Computed values

Within ωB97M-V/SMD//B3LYP-D4 with no outer waters, the [MoO3(H3SiO4)2(H2O)]²⁻ dianion in the aqueous phase (distorted octahedral, singlet, ligand bound by 2 O, protonated at O ×6; ligand, in any protonation state: silicate) is found to have a lowest Wiberg bond order from Mo to the ligand's O of 0.27, a highest Wiberg bond order from Mo to the ligand's O of 0.41, a smallest Mo–O(oxo) WBI of 1.38, a WBI_max(Mo=O) of 1.52 and a molybdenum–water Wiberg bond order (WBO) of 0.15.